Task: estimate the PBEsol ΔSCF on r2SCAN+rVV10 geometries result for a surface Hf atom (bonded to 6 O, and to N of the adsorbate; 1.8 Å below the adsorbate-free surface's top heavy atom; one of 2 alike) beside the adsorbed product of the step O-Hf(C5H5)(NMe2)2* + O3 → O-Hf(C5H5)(NMe2)(NMeCH2-OOOH)* (earlier: HfCp(NMe2)3 binds at O-H and loses NMe2 as HNMe2) on hydroxylated monoclinic HfO₂(1̄11) surface (2.3 terminal OH/nm², 2.3 bridging OH/nm²) (coverage 0.76 per nm²) (remark: its lab check passed, but had no case like this; the product may have lower forms; less sure for a transition metal in a compound).
Answer: core-level Hf 4f7/2 binding-energy shift (relative to the substrate's own line) 0.00 eV